[r2SCAN] Zn2Ag2SrBa in P-3m1, no. 164: formation energy from the elements = -0.26 eV/atom
[LDA] Ag4CaBi2 in R-3m: atomic volume = 21.7 Å³/atom
[PBEsol] Zn4Mg3S5Se2 in R3m, no. 160, +1.2% shear strain between [0001] and [11-20]: total energy per atom referenced to zero strain = 0.160 meV per atom, shearing stress (τ) = 0.201 GPa
[PBEsol] AgIr2Sc3 in Cmmm, no. 65 (remark: without LO-TO splitting): highest Γ-point phonon frequency = 265 1/cm
[PBEsol] HfNi4Au in F-43m: lowest optical-branch frequency at the BZ center (negative for an imaginary mode) = 123.6 1/cm, electron-phonon coupling strength λ = 0.135, electron mean free path at 300 K = 10.04 nm
[r2SCAN] Cu5In in P-62m: mean density of states in a window of roughly ±0.2 eV centred on EF = 0.289 states/eV per atom, polarization-averaged intraband plasma energy = 8.112 eV, bare in-plane plasma frequency ωp,ab = 7.687 eV, c-axis Drude plasma frequency = 8.902 eV, ρ × λ (directional average) = 8.543 10⁻¹⁶ Ω m², ρλ figure of merit for basal-plane transport = 9.318 10⁻¹⁶ Ω m²
[mBEEF] Hg4ZnS4Te in I-4, no. 82 (remark: doubtful: the gap is so narrow that the bands may be inverted): direction-averaged hole mass mh (harmonic mean) = 0.073 m0
[HISS] HfNbCSn in P63mc: mean density of states in a window of roughly ±0.2 eV centred on EF = 0.434 states/eV per atom
[PBEsol] Sn2NaKBr6 in R3, no. 146: effective mass of electrons = 0.83 m0
[r2SCAN] Pt2Cs4S2TeSe in Cm, no. 8: atomic volume = 32.5 Å³/atom
[r2SCAN+D3(BJ)-ATM] Zr3Ti3AgIn in R3: atomic volume = 19.3 Å³/atom
[HSE06] Sc2Cu2STe3 in C2, no. 5, +1.5% biaxial strain in the (100) plane: theoretical minimum direct energy gap = 1.155 eV, total energy per atom referenced to zero strain = 2.882 meV per atom, average in-plane stress (tensile positive) = 1.273 GPa